CaMgMnO4F (C2/c) was studied in r2SCAN+U, where its density-of-states mass of conduction electrons equals 3.2 m0, its N_c at 300 K equals 1.5e+20 cm⁻³, its energy of the next same-spin conduction band above the lowest conduction band equals 0.25 eV, its hole mass equals 5.3 m0, its hole DOS effective mass equals 5.2 m0 and its N_V (300 K) equals 3e+20 cm⁻³.

Within r2SCAN+U, Li4CrW2SbO12 (P1) is found to have an average Bader volume of Li of 3.0 Å³, an average Bader volume of Cr of 7.6 Å³, an average Bader volume of W of 8.5 Å³, an average Bader volume of Sb of 8.6 Å³ and an average Bader volume of O of 12.9 Å³.

RhIr2 (Immm) was studied in r²SCAN, where its volume per atom equals 14.0 Å³ per atom.

Within r²SCAN, HfZrPd6 (P6_3/mmc) is found to have a Drude plasma energy ħΩ_p of 2.88 eV, an rms electron group velocity at E_F of 5.42 ×10⁵ m/s, a bulk resistivity × electron mean free path of 36.0 ×10⁻¹⁶ Ω m², a minimum plasma frequency of 2.71 eV, a largest intraband plasma frequency of 3.20 eV and a ρλ product along the best axis of 26.8 ×10⁻¹⁶ Ω m².